formula & space group & functional & result \\
\hline
PaCo$_3$Na$_4$O$_8$ & C2/m & r²SCAN+U & calculated energy band gap 1.1 eV \\
Zn$_4$Mg$_9$Y$_{11}$ & Cmmm & r2SCAN meta-GGA & avg. Bader charge (Y) 1.19 e; avg. Bader charge (Mg) -0.34 e; avg. Bader charge (Zn) -2.45 e \\
Cr$_{11}$NiS$_{16}$ & C2/m & r2SCAN meta-GGA & number of 3d electrons per nickel atom in filled states 8.5; occupied Ni 3d band center relative to the Fermi level -3.00 eV; number of 3d electrons per chromium atom in filled states 4.8; occupied Cr 3d band center relative to the Fermi level -3.04 eV; number of 3p electrons per sulfur atom in filled states 4.7; occupied S 3p band center relative to the Fermi level -4.30 eV \\
AuPt$_8$Ba$_3$ & R3m & r2SCAN meta-GGA & avg. Bader charge (Ba) 1.27 e; avg. Bader charge (Pt) -0.45 e; avg. Bader charge (Au) -0.17 e \\
ScHfTi & P-6m2 & r2SCAN meta-GGA & absolute value of the spin moment μ$_S$ at the Ti site (SOC included) 0.60 μB; total spin magnetization with SOC 0.58 μB per formula unit \\
NpPS4 & I41/acd & r2SCAN meta-GGA & avg. Bader charge (Np) 1.95 e; avg. Bader charge (P) 1.63 e; avg. Bader charge (S) -0.89 e \\
NbYAsO & P4/nmm & r2SCAN meta-GGA & calculated energy band gap 0.0 eV \\
GaGdRb$_2$Si$_4$O$_{12}$ & C2/c & r2SCAN meta-GGA & number of 4s electrons per gallium atom in filled states 0.5; normalized first moment of the occupied Ga 4s projected density of states about the VBM -6.54 eV; number of 4p electrons per gallium atom in filled states 0.8; normalized first moment of the occupied Ga 4p projected density of states about the VBM -4.08 eV; number of 3p electrons per silicon atom in filled states 0.9; normalized first moment of the occupied Si 3p projected density of states about the VBM -4.37 eV \\